DFT results

With RPBE ΔSCF on r2SCAN+rVV10 geometries, we obtain for a surface Ru atom (bonded to H, 6 Al and 4 Ru, and to C and B of the adsorbate; 0.1 Å above the adsorbate-free surface's top heavy atom; one of 2 alike) beside intact adsorbed BMe3 on bare RuAl(110) surface (coverage 1.00 per nm²) (remark: its lab check passed, but had no case like this) a binding energy offset of the ruthenium 3d5/2 photoemission peak from the substrate's own peak of 0.18 eV.